## Cs4BeSb2 (R-3m)
HSE06 results
bulk modulus: 11 GPa

## TaWSi2C4 (P3m1)
PBEsol results
bulk modulus: 226 GPa

## CaLaPdZn (F-43m)
MACE-MPA-0 (machine-learned potential) results
bulk modulus: 47 GPa

## ordered TiPtPdIn0.5Al0.5 (P-4m2)
PBEsol results
bulk modulus: 179 GPa

## K2NaIrH6 (Fm-3m)
PET-MAD-S 1.6 (machine-learned potential) results
bulk modulus: 32 GPa

## ordered Ga0.75Al0.25Sb0.25As0.75 (P3m1)
optB88-vdW results
bulk modulus: 56 GPa

## ZrNbV2Ge2 (P4mm)
PBEsol results
bulk modulus: 178 GPa

## ordered AlTe0.5Se0.5 (R3m)
MACE-MPA-0+D3(BJ) (machine-learned potential) results
bulk modulus: 30 GPa

## TaNbCu3Al3 (P4mm)
PBEsol results
bulk modulus: 147 GPa

## half-Heusler ScPtBi
PET-OMAD-S (machine-learned potential) results
bulk modulus: 104 GPa

## Sc3HfSn2C2 (P3m1)
PBEsol results
bulk modulus: 111 GPa

## Ga5N2P3 (Imm2)
PBEsol results
bulk modulus: 106 GPa

## BaAlAu2Ga (I-4m2)
PET-OMat-S (machine-learned potential) results
bulk modulus: 54 GPa

## YCuOS (R-3m)
SevenNet-l3i5 (machine-learned potential) results
bulk modulus: 118 GPa

## BaIr2Cd (R-3m)
PBEsol results
bulk modulus: 88 GPa

## ordered Cr3Al0.5Ga0.5N (Fm-3m)
HSE06 results
bulk modulus: 262 GPa

## ordered La3SbSe1.5S0.5 (C2)
PET-OMat-S (machine-learned potential) results
bulk modulus: 62 GPa

## AgAl3 (Pmmm)
PBEsol results
bulk modulus: 92 GPa

## ordered Mg0.5Hg0.5S (Pmc21)
SOGGA11 results
bulk modulus: 35 GPa

## Sr8Co3Ru (Pm-3m)
MACE-MPA-0 (machine-learned potential) results
bulk modulus: 17 GPa

## TiRhIr2Al8 (P4/mmm)
PET-OMat-S (machine-learned potential) results
bulk modulus: 109 GPa

## GaAl2PSb2 (P3m1)
PBEsol results
bulk modulus: 61 GPa

## Zn2ScPd3 (P4/mmm)
PBEsol results
bulk modulus: 147 GPa

## BaAs2P (C2/m)
PET-OMAD-S (machine-learned potential) results
bulk modulus: 40 GPa

## ordered Mg0.5Zn0.5Cu (P4/mmm)
PBEsol results
bulk modulus: 102 GPa

## NaLi2AcP2 (P-3m1)
LDA results
bulk modulus: 57 GPa

## Ba2MgTeO6 (Fm-3m)
PET-OMat-S (machine-learned potential) results
bulk modulus: 110 GPa

## MnRuPdAl (F-43m)
HSE06 results
remark: not the ground state
bulk modulus: 173 GPa

## CaLaCuGa (F-43m)
PET-OMat-S (machine-learned potential) results
bulk modulus: 48 GPa

## YTiP2 (R-3m)
PBEsol results
bulk modulus: 117 GPa

## Zr3Sc2Zn (P4/mmm)
PBEsol results
bulk modulus: 84 GPa

## KC2S2 (I4/mmm)
PET-MAD-S 1.6 (machine-learned potential) results
bulk modulus: 13 GPa